First-principles data

[HSE06 with spin–orbit coupling] In₀.₇₅Ga₀.₂₅As₀.₅₆₂₅P₀.₄₃₇₅/In₀.₃₁₂₅Al₀.₆₈₇₅As₀.₉₃₇₅P₀.₀₆₂₅ heterojunction, coherently strained to (001)-oriented InP: barrier height for electrons going from In₀.₇₅Ga₀.₂₅As₀.₅₆₂₅P₀.₄₃₇₅ to In₀.₃₁₂₅Al₀.₆₈₇₅As₀.₉₃₇₅P₀.₀₆₂₅ = 0.720 eV, barrier height for holes going from In₀.₇₅Ga₀.₂₅As₀.₅₆₂₅P₀.₄₃₇₅ to In₀.₃₁₂₅Al₀.₆₈₇₅As₀.₉₃₇₅P₀.₀₆₂₅ = 0.117 eV, theoretical bandgap of In₀.₇₅Ga₀.₂₅As₀.₅₆₂₅P₀.₄₃₇₅ = 0.894 eV, theoretical bandgap of In₀.₃₁₂₅Al₀.₆₈₇₅As₀.₉₃₇₅P₀.₀₆₂₅ = 1.73 eV
[r2SCAN+rVV10 with HSE06 band edges] film of orthorhombic Sr₂Nb₂O₇(010) on β-ZrMo₂O₈(001): barrier height for holes going from Sr₂Nb₂O₇ to ZrMo₂O₈ = 0.572 eV, barrier height for electrons going from ZrMo₂O₈ to Sr₂Nb₂O₇ = 0.294 eV
[DFT (r2SCAN)] NiSi in contact with CdSe(0001): specific interfacial energy = 1.42 J/m^2
[DFT (r2SCAN)] BTa in Fm-3m, no. 225: calculated density = 13.23 g/cc, E_hull (compound itself excluded from the hull) = 157 meV atom⁻¹, cohesive energy = 7.80 eV atom⁻¹, total density of states (TDOS) at E_F = 0.16 per eV per atom; vs measured: BTa (orthorhombic, Cmcm): density = 14.2 g/cm³ (298 K)
[r2SCAN+rVV10] cubic HfN(100) deposited on A15 Nb₃Au(100): work per unit area to separate the interface into two free surfaces = 2.96 J/m^2, shortest interatomic distance across the interface = 2.11 Å, contact potential difference = -1.70 eV
[r2SCAN+rVV10 with HSE06 band edges] film of α-CaF₂(110) on orthorhombic LaFeO₃(100): barrier height for holes going from CaF₂ to LaFeO₃ = -3.12 eV, barrier height for electrons going from LaFeO₃ to CaF₂ = 2.71 eV
[DFT (r2SCAN)] Ca3Ta4O12 in R32: calculated density = 7.12 g/cc, cohesive energy = 6.98 eV atom⁻¹, total density of states (TDOS) at E_F = 0.213 per eV per atom
[r2SCAN+rVV10] face-centered cubic Pt(100) deposited on NaCl-type PaAs(100): work per unit area to separate the interface into two free surfaces = 4.33 J/m^2, shortest interatomic distance across the interface = 2.53 Å, contact potential difference = 2.44 eV
[DFT (r2SCAN)] antiperovskite Ca3SnO in Pm-3m: bulk modulus = 60 GPa
[DFT (r2SCAN)] PtSi in contact with InGaAs₂(001): specific interfacial energy = 0.798 J/m^2
[DFT (r2SCAN)] D022 Al₃Nb: energy released on reaction with solid magnesium = 0.00 eV per Mg atom, first-step magnesium uptake by weight of starting material = 0.0 %
[r2SCAN+rVV10 with HSE06 band edges] 1T-TaS₂ contact to 1L antimonene (remark: this method failed a lab check: a barrier's change between two contacts, against spectra): Φ_Bn = 1.32 eV, Φ_Bp = 0.150 eV
[r2SCAN+rVV10 with HSE06 band edges] tetragonal TiH₂(101)/orthorhombic MgSiN₂(010) stack (remark: this method failed a lab check: a barrier's change between two metals on one substrate): Φ_Bn = 2.72 eV, Φ_Bp = 2.87 eV
[DFT (r2SCAN)] Be₂F₁₇H₄Li₂Lu₃NNa in P31c, no. 159: calculated density = 4.71 g/cc, E_hull (compound itself excluded from the hull) = 66 meV atom⁻¹, cohesive energy = 5.02 eV atom⁻¹
[r2SCAN+rVV10] GaO₃Tl in P6₃/mmc, no. 194: E_f = -1.47 eV atom⁻¹
[r2SCAN+rVV10 with HSE06 band edges] P63/mmc WS2(0001) on Pm-3m KMgH3(110): barrier height for holes going from WS₂ to KMgH₃ = 0.456 eV, barrier height for electrons going from KMgH₃ to WS₂ = -1.66 eV